Q: What does PBEsol give for a thin (100)-oriented layer of Ta$_{2}$WMo$_{6}$ (roughly 12 angstroms thick, using the ordered phase's crystallographic axes, outermost molybdenum atoms replaced by niobium)?
A: The theoretical VBM–CBM gap is 0.00 eV.

Task: estimate the HSE06+D3(BJ) result for trigonal SiBiTe$_{3}$ (P$\bar{3}$1m).
Answer: volume per atom 30.9 Å³ per atom